Computed values

Within GGA-PBEsol, mu-Ta7Ni6 is found to have a density of states within about 0.4 eV of the Fermi level of 0.931 states/eV per atom, a shear modulus (Hill average) of 106.7 GPa, a Young's modulus (Hill average) of 278.1 GPa, an elastic constant C11 of 399.1 GPa, an elastic constant C12 of 156.9 GPa and an elastic constant C13 of 148.2 GPa.
Within GGA-PBEsol, the (10-10) surface plane of Sc4Pd2AgIn in R-3m, #166 (6.8 Å thin film) is found to have a density of states within about 0.2 eV of the Fermi level of 0.752 states/eV per atom.